First-principles data

HfMoTe4 (space group P2)
functional: SCAN+rVV10
cell volume per atom: 28 Å3/atom

MnAg2 (space group P4/nmm)
functional: DFT-PBEsol
remark: not the ground state; without LO-TO splitting
top zone-centre optical mode: 270 1/cm

BaAg2PtAu (space group I4mm)
functional: DFT-r2SCAN
density: 10.66 g/cm3
average nearest-neighbor distance ⟨d_NN⟩: 2.826 Å
a-axis length: 4.320 Å
c-axis length: 12.43 Å
⟨d_NN⟩ (Ag site, 8-fold coordination): 2.929 Å

TlGaS2 (space group I4/mcm)
functional: PET-OMAD-S (machine-learned potential)
polycrystalline shear modulus in the Voigt-Reuss-Hill approximation: 13.23 GPa
aggregate Young's modulus Y (VRH): 34.47 GPa
c11: 60.40 GPa
c12: 22.54 GPa
c13: 2.03 GPa
c33: 88.61 GPa